Calculated properties

Task: estimate the r²SCAN result for FeNi2 (I41/amd, #141).
Answer: real relative permittivity (n² − k²) at 633 nm -6.1 and imaginary permittivity ε″ at 633 nm 31

Q: What does r2SCAN + SOC give for Rb4I2BrCl (P2/m, #10)?
A: The r2SCAN band gap with spin-orbit coupling is 4.12 eV.

Q: What does r²SCAN give for Sc5Ni4Rh (P4/mmm, #123)?
A: The Vzz at the Rh nucleus is 2.14 ×10²¹ V/m² and the Rh quadrupolar asymmetry parameter ηQ is 0.00.

Task: estimate the r²SCAN result for CaSO4 (P6222).
Answer: electron effective mass m* 0.66 mₑ